Computed values

Calculations on Hf3 O1 Rh1 (Cmcm, No. 63) with DFT (PBEsol) yield a modulus of rigidity (G) of 85 GPa and a Young's modulus of 221 GPa.